According to optB88-vdW//r2SCAN+rVV10, the reaction O-H* + HfCl4 → O-HfCl3* + HCl at a full inhibitor layer of aniline (bound by aniline + OH* → C6H6N* + H2O; 2.7 per nm²), less one molecule per cell, on Mo native oxide, modeled as a-MoO<sub>3</sub> with 4.1 OH/nm² (lateral cell area: 1.46 nm²) (remark: not checked against measurements; a structure isn't fully relaxed; one patch of a glass that a learned potential made) has a ΔE, separated reactants → separated products of -0.74 eV. At the HISS + transition-state theory with a kT/h prefactor level, a Si dangling bond with mixed back-bonding (two C, one N) near nitrided-SiO2-covered 4H-SiC(11-20) (0.6 Å into the 4H-SiC from interface 1, total charge 0, reaction: Si-F + H2O → Si-OH + HF) (remark: one path at one site in one model; an end point may not be fully relaxed; more than one step, with one saddle converged; not checked against measurements) shows a log10 of the reverse-reaction rate per second with zero-point vibrational energy correction, 125 °C of 8.3 and a log10 of the reverse-reaction rate per second with zero-point vibrational energy correction, 400 °C of 10.4. According to HSE06 band edges on the r2SCAN+rVV10 line-up, the short-circuited TiN(111)/wz-Al<sub>0.67</sub>Sc<sub>0.33</sub>N(0001)/TiN(111) heterostructure with each electrode terminated by its Ti plane (8 cation planes thick, ordered alloy with zigzag chains of the rarer cation, rock-salt TiN strained to fit the film, single domain, with 1/3 N added for each outermost cation at its top interface, polarized away from the top interface) (remark: this method missed its lab check; the electrode is strained by up to 5.6%; an interface reacted; carriers spilled into the film in r2SCAN+rVV10, so barriers and fields reflect a pinned band edge, not the interface) has a Φ<sub>n</sub> (P pointing away from the interface) of -0.04 eV, an electron barrier height for polarization directed toward the interface of 2.15 eV, a hole SBH at the interface on the tail side of the polarization vector of 4.41 eV and an E<sub>F</sub> − E<sub>V</sub> at the interface that the polarisation points towards of 2.22 eV. According to rev-vdW-DF2, solid Ga2(C7H13N2)2(Me)4 (C7H13N2 has SMILES CC(C)[N-]C1=NCCC1) (hypothetical molecular crystal, P21/c, primitive cell containing 2 f.u., structure prototype: the Al analog) has a ρ of 1.406 g/cm^3, a unique-axis length of 8.364 Å and a lowest zone-center optical phonon frequency of 32 cm^-1. At the r2SCAN on HSE06 geometries level, the platinum-oxygen pair (Pt<sub>Si</sub>–O<sub>i</sub>) in diamond cubic Si (-1 charge state, S = 1/2, symmetry close to Cs) (remark: sensitive to the k-mesh) shows a net spin magnetization summed over all O sites of 0.00 electrons, a net spin magnetization summed over all Pt sites of 0.20 electrons and a net spin magnetization summed over all Si sites of 0.80 electrons. At the r2SCAN-D4//ωB97X-D3(BJ) level, the gas-phase dissociation GeFCl2 → GeFCl + Cl (remark: not checked against measurements) shows a D_0 of 2.01 eV. According to DFT (PBEsol), a 6-atom Cu cluster on bare GaN(10-10) (unreacted with the surface) (remark: the same calculation in r2SCAN+rVV10 missed its lab check) has an energy of the heaped or upright form less the flat-lying form of 0.02 eV. According to CCSD(T)//ωB97X-D3(BJ), the gas-phase dissociative ionization e⁻ + TiF2Cl → TiFCl⁺ + F + 2 e⁻ (remark: not checked against measurements) has a thermochemical threshold at 0 K of 14.36 eV. At the PBEsol (partly with r2SCAN force constants) + T-matrix and Boltzmann transport level, indium-site copper in ZB InP (1×10²⁰ cm⁻³ of defects in the -2 charge state, neglecting phonon-carrier scattering) (remark: the same calculation in r2SCAN missed its lab check on dopants that give free carriers; the change in the bonds probably reaches beyond the atoms calculated) shows a mean phonon-defect scattering rate τ⁻¹ at 0.5 THz from the mass perturbation V<sub>M</sub> alone of 0.012 ns⁻¹, a mean phonon-defect scattering rate τ⁻¹ at 1 THz from the mass perturbation V<sub>M</sub> alone of 0.25 ns⁻¹, a mean phonon-defect scattering rate τ⁻¹ at 1.5 THz from the mass perturbation V<sub>M</sub> alone of 2.4 ns⁻¹, a mean phonon-defect scattering rate τ⁻¹ at 2 THz from the mass perturbation V<sub>M</sub> alone of 17 ns⁻¹ and a mean phonon-defect scattering rate τ⁻¹ at 3 THz from the mass perturbation V<sub>M</sub> alone of 20 ns⁻¹. According to r2SCAN with spin–orbit coupling + Boltzmann transport with a constant relaxation time, lanthanum ruthenium aluminum boride (LaRu<sub>2</sub>Al<sub>2</sub>B) in P4/mmm (after r2SCAN structural relaxation) (remark: the same calculation in r2SCAN missed its lab check on Hall coefficients for a constant mean free path) has an ordinary low-field Hall coefficient R<sub>H</sub> for B ∥ a at 295 K (negative for electrons) of 8.23 ×10⁻¹⁰ m³/C, a low-field ordinary Hall coeff. (295 K, B ∥ c, n-type negative) of 2.71 ×10⁻¹⁰ m³/C and an ordinary R<sub>H</sub> at 295 K (low-field limit, directional average, negative if electron-like) of 6.39 ×10⁻¹⁰ m³/C. At the scalar-relativistic ωB97M-V level, an isolated system of one neutral lithium atom and one neutral germanium atom (lowest-energy state found, with respect to the isolated atoms) (remark: not checked against measurements) shows an interaction energy at a separation of 0.7 Å of 79.04 eV, an interaction energy at a separation of 0.8 Å of 48.69 eV, an interaction energy at a separation of 0.9 Å of 31.23 eV, an interaction energy at a separation of 1 Å of 20.78 eV, an interaction energy at a separation of 1.1 Å of 14.20 eV and an interaction energy at a separation of 1.2 Å of 9.855 eV. According to one-shot HSE06 on r2SCAN+rVV10 orbitals and geometries, a free-standing (011) film of 8 cation layers cut from polar orthorhombic (Pca21) ZrO2 (polar axis c, with 1 × (O replaced by N on the positive face and H⁺ added on the negative face) per 38 Å² cell) (remark: this method missed its lab check; sensitive to the arrangement of H; the k-mesh can miss a band edge) has a bulk-based ionization potential (IP) of the positive polar face of 7.04 eV and an E<sub>vac</sub> − E<sub>VBM</sub>(bulk) at the negative polar surface of 6.83 eV. At the optB88-vdW//rev-vdW-DF2 level, C<sub>2</sub>H<sub>6</sub>_ad → 2 CH<sub>3</sub>_ad on N/Ti-terminated TiN(100) (remark: the same calculation in rev-vdW-DF2 missed its lab check) shows a barrier height from the adsorbed reactant to the transition state of 2.84 eV and an E<sub>a</sub>,app (from the gas-phase reactant) of 2.51 eV. According to optB88-vdW//rev-vdW-DF2, the reaction Mo((CH3)3CN)2(N(CH3)2)2* + O* → Mo((CH3)3CN)2(CH3NCH2)(N(CH3)2)* + OH* on Mo(321) (remark: the same calculation in rev-vdW-DF2 missed its lab check; only an estimate, as no saddle converged) has a transition-state energy relative to the separately adsorbed reactants of 1.20 eV. At the r2SCAN+rVV10 level, a lone W adatom on the Al-alloyed Ta(110) surface, with Al in 25% of top-layer sites (remark: this method missed its lab check on metal adatoms; the added element's arrangement is assumed) shows an adatom adsorption energy, E<sub>ads</sub> = E(slab+atom) − E(slab) − E(atom) of -6.425 eV. At the PBE0-D3(BJ) level, the gas-phase reaction SiPh(OMe)3 → Si(OMe)3 + Ph (remark: not checked against measurements) shows an enthalpy of bond dissociation at 298 K of 431.2 kJ/mol and an entropy of reaction at 298 K and 1 bar of 191 J/(mol K). At the HSE06 hybrid DFT level, the oxygen-oxygen pair (O<sub>i</sub>–O<sub>i</sub>) in β-Si<sub>3</sub>N<sub>4</sub> (charge -1, spin 1/2, about C1 symmetry, nucleus: Si with 4 N at 1.72 to 1.75 Å, 2.65 Å from the atom with the most spin) (remark: the isotropic part lacks core polarization) shows a smallest-magnitude principal value of the ²⁹Si hyperfine tensor of -49.3 MHz, a ²⁹Si principal hyperfine coupling constant (intermediate in magnitude) of -50.0 MHz and a ²⁹Si A-tensor eigenvalue of greatest magnitude of -64.0 MHz. According to ωB97X-D3(BJ), the post-reaction complex of the silylation WBr5 + Si2H6 → W(SiH3)Br4 + SiH3Br in the gas phase (doublet) has a spin density summed over the first reactant's atoms of 0.99. At the PBE0-D3(BJ) on r2SCAN+rVV10 geometries level, one H2O molecule in bond-switching model of amorphous SiO<sub>2</sub> at normal density (at the bottleneck of one simulation cell, centered 2.47 Å from the nearest atom of the unperturbed glass, shortest guest–host contact H···O 1.75 Å) (remark: not checked against measurements; the glass is a bond-switching model; a lower path may be missing) shows a gas permeation barrier, taken as the maximum insertion energy along the easiest path through the glass with respect to the free gas of -0.04 eV and an activation energy for diffusion, from the most stable site to the top of the easiest path through the glass of 0.40 eV. At the r2SCAN meta-GGA level, an O atom (bonded to 1 In, 2 Ga and 1 Zn; 3.85 Å from the defect) at an O vacancy holding one H (charge +1; as H on metal; the missing O was bonded to 1 In, 1 Ga and 2 Zn; nearest metals Zn at 2.1 Å, Ga at 2.1 Å, In at 2.1 Å, Zn at 2.3 Å and Zn at 3.3 Å) in amorphous InGaZnO4 (remark: not checked against measurements; a learned potential made the glass; without the cell's charged background, about 0.2 eV higher per unit of positive charge; with the core hole its sign may differ) shows an initial-state ΔBE(O 1s) vs. the O mean in the defect-free film of 0.84 eV and an O 1s binding energy shift without final-state effects, relative to the same atom in the absence of the defect of 0.18 eV. According to harmonic transition-state theory on rev-vdW-DF2, the dissociation of adsorbed Rh(CH<sub>2</sub>CHCH<sub>2</sub>)<sub>3</sub> into adsorbed Rh(CH<sub>2</sub>CHCH<sub>2</sub>)<sub>2</sub>(CH<sub>2</sub>CHCH) and H on O-precovered Rh(111) (5.1 O atoms per nm²) (simulation cell of 1.57 nm² in the surface plane) (remark: this method missed its lab check on clean surfaces' barriers; any barrier to entering the layer is left out; may be too fast, as any rise to the separated fragments isn't counted) has a log10 γ (reaction probability per gas-phase collision with the surface, no blocking by the layer, 300 °C) of -0.1. At the HSE06 hybrid DFT level, a hafnium vacancy defect in ordered Hf<sub>0.5</sub>Zr<sub>0.5</sub>O<sub>2</sub> in Pc (polar orthorhombic phase, Hf and Zr in alternate (001) planes, charge -3, spin 1/2, about C1 symmetry, nucleus: Zr with 7 O at 2.00 to 2.31 Å, 2.14 Å from the atom with the most spin) (remark: this charge is never the stable one; the isotropic part is numerically unsure by about 3 MHz; the isotropic part lacks core polarization) shows an isotropic component of the ⁹¹Zr hyperfine tensor of 12.1 MHz. At the r2SCAN+rVV10 level, bis(ethylcyclopentadienyl)ruthenium adsorbed on a full inhibitor layer of pivalic acid (bound by tBuCOOH → C5H9O2* + ½ H2; 3.8 per nm²) on bare Ru(0001) (1.57 nm² cell) (remark: not checked against measurements) shows a non-dissociative adsorption energy (negative if bound) of -0.67 eV. At the r2SCAN+rVV10 level, a C atom (in CH3Si; bonded to 3 H and Si) of reacted SiMeCl3 (split into CH3Si (on Al and Ru) and 3 × Cl (on Al and Ru)) on clean RuAl(110) (adsorbate coverage of 1.00 per nm²) (remark: other products may be lower) shows a C-H bond distance of 1.09 Å, a C-Si bond distance of 1.86 Å and a height above the topmost non-hydrogen atom of the adsorbate-free surface of 3.7 Å.